Simulation summary

At the r2SCAN+rVV10 on rescaled rev-vdW-DF2 geometries level, a single titanium atom substituted into the copper lattice 1.8 Å beneath the (100) face (remark: the same calculation in rev-vdW-DF2 missed its lab check on pure metals) shows a substitution energy (Ti taken from solid Ti, Cu returned to solid Cu) of 0.07 eV and a segregation energy (from the like site 5.4 Å deep, negative if this site is favored) of -0.10 eV. At the r2SCAN+rVV10 level, polar o-ZrO2 with 6.25% of the cations replaced by Nd and 1.56% of the O sites left vacant as compensation (unstressed, one Zr30Nd2O63 special quasi-random structure, single-domain, long axis labelled 1, positive 3 along the polarization relative to the fluorite parent phase) shows a clamped-ion piezoelectric constant e33 of 0.61 C/m², an internal-strain part of the piezoelectric constant e33 of -2.34 C/m² and a clamped-ion elastic constant C33 of 411 GPa. According to rev-vdW-DF2//r2SCAN+rVV10, AlMe3 adsorbed on bare Si0.5Ge0.5(100), with buckled dimers (p(2×2)) (coverage 0.82 per nm², reacted: split into AlC2H6 (on Ge and Si) and CH3 (on Si), 1 Al-C bond opened) (remark: the same calculation in r2SCAN+rVV10 missed its lab check; one random arrangement of the alloy) has a reactive adsorption energy (against half a free Al2Me6 molecule) of -1.51 eV. At the harmonic transition-state theory on RPBE//rev-vdW-DF2 level, the reaction SiI2N(CH3)2* → SiIN(CH3)2* + I* on Si-terminated NbSi2(10-12) shows a log10 of the forward rate constant in s⁻¹ (200 °C) of 9.4, a log10 of the forward rate constant in s⁻¹ (300 °C) of 10.0, a log10 of the forward rate constant in s⁻¹ (400 °C) of 10.3 and a log10 of the backward rate constant in s⁻¹ (300 °C, per site at unit coverages) of 4.0. At the LDA level, La+Nb co-substituted HfO2 with the tetragonal P42/nmc structure (cation-site fractions: 3.12% La, 3.12% Nb) (cell and ions relaxed to zero stress, single Hf30LaNbO64 SQS cell) (remark: not checked against measurements; the tetragonal cell is distorted, and is tetragonal only on average) shows a theoretical band gap (counting any defect levels) of 3.08 eV. According to PBE0-D3(BJ)/SMD//B3LYP-D4, Si–O bond cleavage in Si(OH)2F-OSiH3 (a cluster model of SiO2) by OH⁻ in aqueous solution (1 further explicit water, etchant at 1 mol/L, associative path) (remark: this method missed its lab check; with so few waters the separated reactants lie too high, so the etchant seems too reactive) has a Gibbs energy of the reactant complex relative to the separated reactants (25 °C) of -45.4 kJ/mol, a Gibbs energy of the first transition state relative to the separated reactants (Si-O forms and H transfer, 25 °C) of 6.9 kJ/mol, a Gibbs energy of the intermediate relative to the separated reactants (adduct, 25 °C) of -48.6 kJ/mol, a Gibbs energy of the second transition state relative to the separated reactants (Si-O breaks, 25 °C) of -17.3 kJ/mol and a Gibbs energy of the product complex relative to the separated reactants (25 °C) of -46.7 kJ/mol. At the r2SCAN level, a copper substitutional on germanium in rutile germanium oxide (remark: this charge state isn't settled) shows a distance from the Cu atom to its nearest neighbour, O (charge +1) of 1.89 Å, a displacement of the Cu atom from the lattice site (charge +1) of 0.00 Å, a distance from the Cu atom to its nearest neighbour, O (charge 0) of 1.89 Å, a displacement of the Cu atom from the lattice site (charge 0) of 0.00 Å, a distance from the Cu atom to its nearest neighbour, O (charge -1) of 1.94 Å and a displacement of the Cu atom from the lattice site (charge -1) of 0.00 Å. According to LAK with a full core hole on r2SCAN geometries, an O atom (neighbours Ga at 1.83 Å (which has 4 O), Zn at 1.98 Å (5 O), In at 2.04 Å (5 O)) in amorphous InGaZnO4 (quenched sample no. 3, free of defects, convolved with a 1 eV broadening function, energies calibrated on the observed peak of ZnO) (remark: such values missed their lab check; a learned potential made the glass) has a peak energy of the O K-edge absorption (5th of 5 peaks) of 546.5 eV. At the HSE06 on r2SCAN geometries level, an O atom (bonded to 3 In and 1 Zn; 3.97 Å from the defect) at interstitial H (charge -1; as a hydroxyl; nearest metals Zn at 2.2 Å, In at 2.4 Å, In at 2.6 Å, In at 2.7 Å and Ga at 3.0 Å) in amorphous mixed oxide of indium, gallium and zinc in the atomic proportions 3:1:2 (remark: such values missed their lab check; a learned potential made the glass; metals trap two of the electrons, and in HSE06 such forms are almost never as stable as charge +1; the sign means little, as η is near 1) shows a quadrupole coupling C_Q of ¹⁷O of 1.89 MHz. According to rev-vdW-DF2, W(OH) adsorbed on Si-terminated tetragonal WSi2(112) (remark: this method missed its lab check) has a formation energy (against W(s), H2O(g) and H2(g)) of -0.53 eV. At the r2SCAN level, O at an interstitial site in amorphous In-Ga-Zn oxide (In:Ga:Zn = 1:1:4 at. ratio) (site-averaged value) (remark: a learned potential made the glass; not checked against measurements, and a related check on crystals missed; the RPA puts such levels lower in energy) shows a transition level below conduction band (0/-2) of 0.84 eV. According to r2SCAN with HSE06 band edges, a chromium substitutional on indium in InAl7N8 (Cm, #8) (ordered alloy) (remark: such peaks were too low in GaN; this method missed its lab check on levels) has an emission peak if radiative (hole capture at charge 0) of 2.15 eV. At the r2SCAN+rVV10 level, a free-standing (011) slab of polar orthorhombic (Pca21) Hf0.5Zr0.5O2 with 8 cation layers (polar axis c, Hf and Zr in alternate planes, with 1 × (O replaced by NH) on each face per 37 Å² cell, faces named by its polarization as cut) (remark: not checked against measurements) shows an energy of the crystal that it was cut from relative to the bulk monoclinic (P21/c) phase of 38.7 meV per cation. At the r2SCAN+rVV10 level, a free-standing (001) slab of polar orthorhombic (Pca21) ZrO2 with 6 cation layers (polar axis c, with 1 × (O added as a peroxide) on each face per 27 Å² cell, faces named by its polarization as cut) (remark: not checked against measurements; the film left that phase as it relaxed, and what it became depends on the search) shows a change from the bulk in the spacing between cation layers 1 and 2 (counted from the polarization's positive face) of 4.1 %, a change from the bulk in the spacing between cation layers 2 and 3 (counted from the polarization's positive face) of 4.4 %, a change from the bulk in the spacing between cation layers 3 and 4 (counted from the polarization's positive face) of 4.3 %, a change from the bulk in the spacing between cation layers 4 and 5 (counted from the polarization's positive face) of 4.5 % and a change from the bulk in the spacing between cation layers 5 and 6 (counted from the polarization's positive face) of 4.0 %. According to r2SCAN+rVV10//rev-vdW-DF2, the reaction SiH3SiH* → SiH3* + SiH* on Ni-terminated δ-Ni2Si(100) (axes b < a < c) (remark: not checked against measurements) has a reaction energy (each species adsorbed separately) of -0.58 eV. At the PW6B95-D3(BJ)//ωB97X-D3(BJ) level, the gas-phase oxidative addition Pt(CH2CHCH2)2 + Si2H6 → Pt(CH2CHCH2)2(SiH3)2 (remark: the same calculation in ωB97M-V missed its lab check on activation energies) shows an activation enthalpy at 298 K (from separated reactants, singlet path) of 37.4 kJ/mol. At the a mean-field microkinetic model on rev-vdW-DF2 (worse than guessing on published processes) level, Ir-on-Ir(111) thermal ALD (CpIr(cod) → NH3 → H2) (doses: 10 Pa for 2 s then 100 Pa for 10 s then 100 Pa for 10 s, with 5 s purges, cod: 1,5-cyclooctadiene) (remark: this model missed its lab check; the model has no sink for the precursor's carbon, so any that stays limits growth; no growth of Ir; that may be false, as this functional puts deposition too far uphill) shows a net Ir growth per cycle (100 °C) of 0.00 atoms/nm² and a net Ir growth per cycle (200 °C) of 0.00 atoms/nm². According to ωB97M-V//PBE0-D3(BJ), the gas-phase reaction Ru(Me-amd)3 + H2O → Ru(OH)(Me-amd)2 + HMe-amd (Me-amd: N,N'-dimethylacetamidinato) (remark: not checked against measurements; the saddle lies below the separated products; the barrier from the reactants' complex may be much higher) has an activation enthalpy at 298 K (one step, from separated reactants) of 19.2 kJ/mol, a Gibbs energy of activation at 298 K and 1 bar (one step, from separated reactants) of 67 kJ/mol, a Gibbs energy of activation at 500 K and 1 bar (one step, from separated reactants) of 99 kJ/mol and a Gibbs energy of activation at 700 K and 1 bar (one step, from separated reactants) of 130 kJ/mol. At the PBEsol level, wurtzite GaN with La on 41.7% of the cation sites (stress-free, one quasi-random Ga28La20N48 cell, single domain) (remark: not checked against measurements) shows an elastic constant C11 of 130 GPa, an elastic constant C12 of 84 GPa, an elastic constant C13 of 91 GPa, an elastic constant C33 of 169 GPa and an elastic constant C44 of 34 GPa. At the LC-ωPBE-D3(BJ)/SMD//B3LYP-D4 level, the aqueous cleavage of the Si-O bond of Si(OSiH3)2(OCH3)-OSiH3 (a cluster model of SiO2) by HF2⁻ (3 further explicit waters, etchant at 1 mol/L, associative path) (remark: this method missed its lab check) shows a Gibbs energy barrier at 25 °C (largest rise from the reactants or any minimum reached first) of 67.8 kJ/mol and a log10 of the Eyring rate per bond in s⁻¹ (25 °C, 1 mol/L of etchant) of 0.9. According to transition-state theory on rev-vdW-DF2//r2SCAN+rVV10, the reaction OH* + HexSH → C6H13S* + H2O (HexSH = hexanethiol) on methyl-terminated amorphous SiO2 with residual OH (2.8 Si-CH3 and 1.4 OH per nm²), a model of SiOCH (1.45 nm² slab cell, gas phase at 10 Pa) (remark: this method missed its lab check on sticking probabilities; one patch of a glass that a learned potential made; the slab may have a lower form) has a log10 of the net rate per site in s⁻¹, ignoring competing reactions (150 °C) of -12.0, a log10 of the net rate per site in s⁻¹, ignoring competing reactions (250 °C) of -10.0, a log10 of the net rate per site in s⁻¹, ignoring competing reactions (350 °C) of -8.7 and a log10 of the net rate per site in s⁻¹, ignoring competing reactions (450 °C) of -7.7. According to B2GP-PLYP-D3(BJ)//ωB97X-D3(BJ), the Te⁺ + I⁻ ion-pair channel in gas-phase electron–TeI collisions (remark: not checked against measurements) has a thermochemical threshold energy at 0 K of 7.76 eV. At the PBEsol ΔSCF on r2SCAN geometries level, an oxygen vacancy defect in anatase titania (I4_1/amd, #141) (charge +2, atom: Ti with 5 O at 1.80 to 1.93 Å, 1.8 Å from the defect) (remark: such values missed their lab check, which had only other elements) shows a core-level Ti 2p binding-energy shift (relative to the perfect crystal) of -0.19 eV. According to r2SCAN+rVV10, ZrO2:(Sc,Ta) in the polar Pca2₁ phase, on 12.5% and 12.5% of cation sites respectively (zero stress, single Zr24Sc4Ta4O64 SQS, homogeneous polarization switching via Pbcm, O ions crossing the cation planes) has a volume per cation site (at the transition state) of 32.60 Å³ and a theoretical band gap (at the transition state) of 3.99 eV.